Simulation summary

Compound & Space group & Case & Method & Remark & Result \\
\hline
orthorhombic CoB & Cmcm & uniaxial [100] strain of -1.2% & PBE & - & electronic DOS g(E_F) 0.339 states/eV per atom; ⟨v_F⟩ 3.241 10⁵ m/s; elastic strain energy 0.945 meV per atom; uniaxial stress σ (positive in tension) -3.099 GPa \\
Tl2SbBi & P4/mmm & at 6 GPa & r2SCAN+D3(BJ) & doubtful & electronic DOS g(E_F) 0.440 states/eV per atom; ⟨v_F⟩ 7.323 10⁵ m/s \\
hexagonal TiMoS4 & P-6m2 & - & r2SCAN+rVV10 & - & electronic DOS g(E_F) 0.169 states/eV per atom \\
MoReS4 & P-6m2 & - & r2SCAN+rVV10 & - & electronic DOS g(E_F) 0.869 states/eV per atom \\